DFT results

r²SCAN+rVV10 predicts that a surface Hf atom (bonded to 4 F and 4 O; 2.2 Å below the adsorbate-free surface's top heavy atom) beside intact adsorbed MoF6 on fluorinated monoclinic HfO2(-111), with 18.3 F per nm² (coverage 0.76 per nm²) (remark: the surface is metastable, as it has a lower form; a bond of the surface opens) has a shortest bond length Hf-F of 1.89 Å, a longest bond length Hf-F of 2.22 Å, a shortest bond length Hf-O of 2.10 Å and a longest bond length Hf-O of 2.43 Å.